1. Fe6 Mo1 W1 [C2/m, monoclinic], 2/2 superlattice: EAM (force field) cell volume per atom 13 Å³/atom
2. Co1 Mo1 Ti1 W1 [Imm2, orthorhombic]: HSE06 hybrid DFT ΔE$_f$ 0.0 eV/atom
3. 1T-manganese diselenide: r²SCAN+rVV10 ΔE$_f$ -0.7 eV/atom; vs experiment: MnSe2 (Pa-3): formation enthalpy = -40 kcal/mol
4. L12 SnNi3 [Pm-3m]: DFT (PBEsol) DOS within ~0.4 eV of E$_F$ 0.850 states/eV per atom